We ran mBEEF on the MgZr2Mo(110) surface [P4/mmm] (4.8 Å thin film) and found that its electronic density of states near the Fermi level (within about 0.2 eV) is 0.959 states/eV per atom. We ran BEEF-vdW on a substitutional hafnium impurity at the titanium site in TiNb2 [I4/mmm] (1 out of 9) and found that its electronic density of states near the Fermi level (within about 0.4 eV) is 1.620 states/eV per atom. We ran DFT-LDA on a substitutional chlorine impurity at the oxygen site (site 1 of 4) in Rb2Se2O7 [C2/c] (1 out of 28) and found that its net spin magnetic moment per cell is 1 Bohr magnetons and its maximum spin magnetic moment on a single atom is 0.158 Bohr magnetons. We ran mBEEF on Au substituting for Cu in Ba4Mg2RhCu [P-6m2] (1 in 4) (remark: doubtful: it includes the strain energy of another functional's geometry) and found that its substitutional energy is -1.79 eV. When CaMg5Zn2 [Immm] is calculated with r²SCAN, the average volume per atom is 22.2 Å³ per atom. We ran GGA-PBEsol on Mg3ZnIn2 [P4/mmm] and found that its average volume per atom is 20.8 Å³ per atom. When the Sr3MgIn2(110) surface [P4/mmm] (11.5 Å thin film) is calculated with r²SCAN (remark: doubtful), the electronic density of states near the Fermi level (within about 0.2 eV) is 0.734 states/eV per atom. When the Mg2ScCu(100) surface [I4/mmm] (4.5 Å thin film) is calculated with r²SCAN, the average nearest-neighbor distance is 2.663 Å, the slab thickness between the outermost nuclei is 2.720 Å and the minimum interatomic distance is 2.519 Å. We ran HISS+SOC on the La2Hf2O5Se2(101) surface [I4/mmm] (8.0 Å thin film) and found that its calculated energy band gap is 3.15 eV. We ran r²SCAN on a substitutional chromium impurity at the aluminum site in AlB2 (aluminium diboride) [P6/mmm] (6.25% Cr substitution) and found that its electronic density of states near the Fermi level (within about 0.4 eV) is 0.123 states/eV per atom. When a neutral Cu-on-Pt antisite (site 3 of 3) in Ca2Pt4CuSi3 [P-4m2] (30-atom cell) is calculated with GGA-PBEsol, the electronic density of states near the Fermi level (within about 0.4 eV) is 0.496 states/eV per atom. We ran GGA-PBEsol on the Cd2ZnSeTe2(100) surface [I-4m2] (6.6 Å thin film) and found that its EA is 3.84 eV. We ran HSE on a substitutional boron impurity at the carbon site in TaMo3C2N2 [P-6m2] (1 out of 8) and found that its substitutional energy is 0.35 eV. When a substitutional copper impurity at the silver site in AgZnGaS3 [Cm] (1 out of 6) is calculated with GGA-PBEsol, the calculated largest energy gap near the Fermi level is 0.652 eV and the calculated HOMO-LUMO energy gap ΔEHL is 0.652 eV. When the ZnNbF6(11-20) surface [P312] (7.5 Å thin film) is calculated with HSEsol, the calculated energy band gap is 0.00 eV. When Ga4Al3N7 [Cm] is calculated with HSE, the ΔEf is -0.95 eV atom⁻¹.